Computed values

With r2SCAN, we obtain for Ge3 La4 Li4 Si1 (#5) a softest optical mode frequency at q = 0 (negative if unstable) of 40.80 cm-1.
With r2SCAN+D3(BJ), we obtain for dry ice (CO₂) (at 4 GPa) a softest optical mode frequency at q = 0 (negative if unstable) of 109.0 cm-1.
Calculations on Ag2 Na1 Se2 Tl1 (#164) with PBEsol yield a softest optical mode frequency at q = 0 (negative if unstable) of 39.20 cm-1.
Calculations on Al5 As2 N2 Sb1 (#8) with PET-MAD-S 1.6 (machine-learned potential) yield a softest optical mode frequency at q = 0 (negative if unstable) of 68.08 cm-1.
With Stillinger-Weber (force field), we obtain for Hg1 S1 Te1 Zn1 (#160) a softest optical mode frequency at q = 0 (negative if unstable) of 60.01 cm-1.
With MACE-MPA-0 (machine-learned potential), we obtain for Co2 Ni1 Pd1 Pt2 (#99) a softest optical mode frequency at q = 0 (negative if unstable) of 70.54 cm-1.
With PBEsol, we obtain for RbGaAsH (P63mc) a softest optical mode frequency at q = 0 (negative if unstable) of 47.70 cm-1.
Calculations on Sr2ZrPtO6 (I4/m) with PBEsol yield a softest optical mode frequency at q = 0 (negative if unstable) of -61.68 cm-1.
Calculations on a nanosheet of B2 N1 P1 with SevenNet-0 (machine-learned potential) yield a softest optical mode frequency at q = 0 (negative if unstable) of -122.3 cm-1.
With MACE-MPA-0 (machine-learned potential), we obtain for O3 Pb1 Sr1 (#74) a softest optical mode frequency at q = 0 (negative if unstable) of -30.65 cm-1.
With HSE06, we obtain for NbRuFeIn (F-43m) a softest optical mode frequency at q = 0 (negative if unstable) of 186.6 cm-1.
With PET-OMat-S (machine-learned potential), we obtain for Bi2 O7 Ta2 (#227) a softest optical mode frequency at q = 0 (negative if unstable) of -53.96 cm-1.
With PET-OMat-S (machine-learned potential), we obtain for Ba2 Cd1 Mg4 Ni2 Zn1 (#99) a softest optical mode frequency at q = 0 (negative if unstable) of 27.23 cm-1.
With PBEsol, we obtain for Nb2V2Si4As3P (I4mm) a softest optical mode frequency at q = 0 (negative if unstable) of 116.5 cm-1.
With r2SCAN+D3(BJ), we obtain for C₆H₁₀N₂₂O₄ (#2) (at 3 GPa) a softest optical mode frequency at q = 0 (negative if unstable) of 65.68 cm-1.
Calculations on C4 Mo1 Ti3 (#139) with PBEsol yield a softest optical mode frequency at q = 0 (negative if unstable) of 232.3 cm-1.